Simulation summary

Zr substituting for one Ta atom at a depth of 1.2 Å in Si-terminated TaSi₂(101̄2) | RPBE on rescaled rev-vdW-DF2 geometries (remark: the same calculation in rev-vdW-DF2 missed its lab check on pure metals) | substitution energy of Zr for Ta relative to bulk Zr and bulk Ta: -0.54 eV | energy of the impurity at this site relative to the same kind of site 4.2 Å deep (negative means more stable here): -0.50 eV
surface step cyclo-CCH₂CHCHCHCH₂CH₂CH* → cyclo-CCHCH₂CH₂CHCHCHCH* + H* on θ-CuAl₂(101) (Al/Cu termination) | r2SCAN+rVV10//rev-vdW-DF2 (remark: not checked against measurements) | reaction energy with each species adsorbed separately: 0.21 eV
oxidation of edge-site SiH-H at its Si-H bond on a Si₁₀ cage cluster capped with H (a model of the silicon (100) surface) by H₂O₂ in the presence of HF in water, 3 further explicit waters, etchant at 1 mol/L, its parts already together, one-step oxidation | r2SCAN-D4/SMD//B3LYP-D4 (remark: this method missed its lab check) | Gibbs free energy of association of the separated reactants into the reactant complex at 25 °C: 27.8 kJ mol⁻¹ | ΔG‡ vs separated reactants (Si–O and H–O formation, Si–H and O–O cleavage, transfer of 4 H, 25 °C): 93.4 kJ mol⁻¹ | Gibbs free energy change from the separated reactants to the product complex at 25 °C: -393.3 kJ mol⁻¹
o-HfO₂ (Pca2₁), nearest-neighbor Oᵢ–Si_Hf pair, charge +1, spin 1/2, about C1 symmetry, nucleus: O with 3 Hf at 1.99 to 2.07 Å, 2.38 Å from the atom with the most spin | r2SCAN on HSE06 geometries (remark: the electron may be partly the host's own; in a test radical the isotropic part was over 25% off the all-electron value) | a_iso(¹⁷O): -10.6 MHz | anisotropic part b of the ¹⁷O hyperfine interaction (A∥ = a_iso + 2b): -8.36 MHz